Simulation summary

| Crystal | Case | Method | Remark | Result |
|---|---|---|---|---|
| bare rutile TiO2(110) | ordered monolayer of the thiol C18H38S (R-SH → RS* + H*, R = octadecyl, H* on a surface anion), 5.23 molecules per nm², 2 per cell | r2SCAN+rVV10 on rev-vdW-DF2 geometries | this kind of calculation missed its lab check; sensitive to the slab's thickness; such changes were mostly too negative; not every molecule is bonded to the surface; protons moved, so the layer isn't quite the equation's product | Φ_coated − Φ_uncoated (step in E_vac at zero band bending) -0.86 eV |
| bare (001) surface of the monoclinic polymorph of WO₃ | ordered monolayer of the carboxylic acid C3H6O2 (R-COOH → RCOO* + H*, R = ethyl, H* on a surface anion), 1-molecule cell, 1.84 molecules/nm² | r2SCAN+rVV10 on rev-vdW-DF2 geometries | this kind of calculation missed its lab check; such changes were mostly too negative; protons moved, so the layer isn't quite the equation's product | Φ_coated − Φ_uncoated (step in E_vac at zero band bending) -1.46 eV |
| bare Cu(111) | ordered monolayer of the thiol C11H25NS (R-SH → RS* + ½ H2, R = 11-aminoundecyl), 3.64 molecules per nm², 1 per cell | rev-vdW-DF2 | this kind of calculation missed its lab check; without the metal adatoms that real thiolates bind; such changes were mostly too negative | ΔΦ -0.35 eV |
| bare (1̄11) surface of the monoclinic polymorph of HfO₂ | ordered monolayer of the alcohol C12H26O (R-OH → RO* + H*, R = dodecyl, H* on a surface anion), 1-molecule cell, 2.29 molecules/nm² | r2SCAN+rVV10 on rev-vdW-DF2 geometries | this kind of calculation missed its lab check; such changes were mostly too negative | Φ_coated − Φ_uncoated (step in E_vac at zero band bending) -0.60 eV |
| bare (0001)-oriented ruthenium surface | ordered monolayer of the thiol C12H10S (R-SH → RS* + ½ H2, R = biphenyl-4-yl), 2-molecule cell, 4.54 molecules/nm² | optB88-vdW on rev-vdW-DF2 geometries | this kind of calculation missed its lab check; such changes were mostly too negative; noisy by about 0.05 eV | ΔΦ -2.04 eV |
| bare Mo(110) | ordered monolayer of the phosphonic acid C6H7O3P (R-PO(OH)2 → RPO3H* + ½ H2, R = phenyl), 4.77 molecules per nm², 2 per cell | r2SCAN+rVV10 on rev-vdW-DF2 geometries | this kind of calculation missed its lab check; such changes were mostly too negative | ΔΦ -2.85 eV |
| bare (110)-oriented tungsten surface | ordered monolayer of the sulfonic acid C6H6O3S (R-SO3H → RSO3* + ½ H2, R = phenyl), 2-molecule cell, 4.04 molecules/nm² | rev-vdW-DF2 | this kind of calculation missed its lab check; such changes were mostly too negative | ΔΦ -3.14 eV |
| Al₂O₃(0001) (α phase, clean surface) | ordered monolayer of the carboxylic acid C13H23F3O2 (R-COOH → RCOO* + H*, R = 12,12,12-trifluorododecyl, H* on a surface anion), 2-molecule cell, 3.41 molecules/nm² | rev-vdW-DF2 | this kind of calculation missed its lab check; such changes were mostly too negative | Φ_coated − Φ_uncoated (step in E_vac at zero band bending) 0.46 eV |
| bare (0001)-oriented cobalt surface | ordered monolayer of the sulfonic acid C18H38O3S (R-SO3H → RSO3* + ½ H2, R = octadecyl), 1-molecule cell, 3.17 molecules/nm² | r2SCAN+rVV10 on rev-vdW-DF2 geometries | this kind of calculation missed its lab check; such changes were mostly too negative | ΔΦ -0.19 eV |
| unmodified Cu₂O (111) surface | ordered monolayer of the sulfonic acid C12H26O3S (R-SO3H → RSO3* + H*, R = dodecyl, H* on a surface anion), 3-molecule cell, 4.84 molecules/nm² | r2SCAN+rVV10 on rev-vdW-DF2 geometries | this kind of calculation missed its lab check; such changes were mostly too negative; a non-stoichiometric surface may be more stable; not every molecule is bonded to the surface; protons moved, so the layer isn't quite the equation's product; includes a rearrangement of the surface | Φ_coated − Φ_uncoated (step in E_vac at zero band bending) -0.41 eV |
| bare Pt(111) | ordered monolayer of the thiol C12H10S (R-SH → RS* + ½ H2, R = biphenyl-4-yl), 4.28 molecules per nm², 2 per cell | BEEF-vdW on rev-vdW-DF2 geometries | this kind of calculation missed its lab check; such changes were mostly too negative | ΔΦ -2.10 eV |
| unmodified TiN (100) surface | ordered monolayer of the phosphonic acid C2H7O3P (R-PO(OH)2 → RPO3H* + ½ H2, R = ethyl), 2-molecule cell, 3.2 molecules/nm² | r2SCAN+rVV10 on rev-vdW-DF2 geometries | this kind of calculation missed its lab check; such changes were mostly too negative | ΔΦ 0.47 eV |